Simulation summary

Formula; Case; Theory; Remark; Result
P42/nmc tetragonal HfO2, Ba on 6.25% of cation sites, compensating O vacancies on 3.12% of O sites; clamped to the polar phase's (001) plane at +2% biaxial strain, in its own lowest orientation, one quasi-random Hf30Ba2O62 cell; r2SCAN+rVV10; the tetragonal cell is distorted, and is tetragonal only on average; mean bond length of Ba 2.637 Å
perovskite BaZrO3 with 1 Bi and 1 K co-substituted on the Ba site in 8 formula units; lowest arrangement found, stress-free, space group Pm; r2SCAN+rVV10; not checked against measurements; "mean bond length of Ba 2.922 Å; shortest bond of Ba 2.736 Å; effective coordination number of Ba 11.2; largest displacement of Ba from its ideal site 0.20 Å; mean bond length of K 2.977 Å; shortest bond of K 2.886 Å"